DFT results

When the reaction AlH2(N(CH3)3)* → AlH2* + N(CH3)3* on Al/Cu-terminated θ-CuAl2(101) is calculated with r²SCAN+rVV10//rev-vdW-DF2 (remark: the same calculation in rev-vdW-DF2 missed its lab check), the activation barrier from the adsorbed reactant is 0.87 eV. When the reaction Ru(CH2C(CH)CH2)(CO)3* → Ru(CO)3* + CH2C(CH)CH2* on Ru(0001) precovered with 12.6 O per nm² (1.59 nm² cell) is calculated with rev-vdW-DF2 (remark: this method missed its lab check on clean surfaces' barriers; the barrier may be too high, as the path starts above the reactants' lowest state), the activation barrier from the adsorbed reactant is 1.17 eV and the reverse activation barrier from the separately adsorbed products is 2.02 eV. We ran optB88-vdW//rev-vdW-DF2 on the surface reaction NH₃_ads → NH₂_ads + H_ads on Rh(111) with 11.9 × 10¹⁴ cm⁻² of preadsorbed O (1.01 nm² cell) (remark: the same calculation in rev-vdW-DF2 missed its lab check on clean surfaces' barriers) and found that its activation barrier from the adsorbed reactant is 2.21 eV, its reverse activation barrier from the separately adsorbed products is 0.62 eV, its energy of the transition state relative to the gas-phase reactant is 0.72 eV and its energy of the transition state less that on the clean surface, both relative to the gas is 0.42 eV. When the reaction CH3NH* → CH2NH* + H* on Al-terminated NiAl(100) is calculated with rev-vdW-DF2 (remark: this method missed its lab check; the barrier may be too low, as DFT didn't follow the whole path), the activation barrier from the adsorbed reactant is 1.17 eV.